DFT results

* Sc6AsS3 in P21/m: DFT (r2SCAN) N_3d(E_F) of Sc in states/(eV·Sc atom) 0.81, N_4s(E_F) of As in states/(eV·As atom) 0.007, N_4p(E_F) of As in states/(eV·As atom) 0.053, N_3p(E_F) of S in states/(eV·S atom) 0.045
* Co3NiAlGe3 in R3, no. 146: DFT (r2SCAN) density of states at the Fermi level 0.16 per eV per atom
* Cs2MnF6 in Fm-3m, no. 225: r2SCAN+U principal component of the electric field gradient at the cesium site 0.00 ×10²¹ V/m², principal component of the electric field gradient at the manganese site 0.00 ×10²¹ V/m², principal component of the electric field gradient at the fluorine site 12.9 ×10²¹ V/m², EFG asymmetry (F) 0.00
* Ti6Sn2S in P-62m, no. 189: DFT (r2SCAN) reflectivity (450 nm) 51 %, reflectivity (550 nm) 49 %, reflectivity (633 nm) 58 %, reflectivity (650 nm) 59 %
* Ca3Co(SeO3)4 in I41/a, no. 88: r2SCAN+U rate of change of the band gap with pressure -59.2 meV/GPa, computed volume deformation potential of the band gap a_V 3.03 eV, computed volume deformation potential of the minimum direct band gap 3.35 eV, logarithmic volume derivative of the magnetic moment 0.00, B 51.3 GPa
* TiFeCoZn in Pmmm, no. 47: DFT (r2SCAN) N_3d(E_F) of Ti in states/(eV·Ti atom) 0.24, N_3d(E_F) of Fe in states/(eV·Fe atom) 0.44, N_3d(E_F) of Co in states/(eV·Co atom) 0.24, N_3d(E_F) of Zn in states/(eV·Zn atom) 0.009
* ZrZnSb2 in Amm2, no. 38: hybrid DFT (HSE06) computed energy gap 0.00 eV
* TlPbPS4 in P21/m, no. 11: r2SCAN+rVV10 formation energy per atom -0.55 eV per atom
* Tm5Ru2 in C2/c: DFT (r2SCAN) L* value 78, redness (a*) 0.00, yellowness (b*) -1, CIELAB chroma 1
* Tl3La2DySe6 in C2/m, no. 12: r2SCAN+rVV10 (remark: 4f levels left out) computed energy gap 1.64 eV
* Ti5PdIn4 in P4/mmm, no. 123: DFT (r2SCAN) V/N 18.3 Å³/atom
* TlCoVCl6 in C2, no. 5: r2SCAN+U+rVV10 shifted to the HSE06 gap direct absorption onset at α = 1 μm⁻¹ 2.87 eV, computed onset–gap separation (E_onset − E_gap) 0.13 eV, direct absorption onset at α = 10 μm⁻¹ 4.22 eV, absorption coefficient at 589 nm from direct transitions 0.00 per μm, η_max of an ideal 0.5 μm thick solar cell (direct transitions only) 5.6 %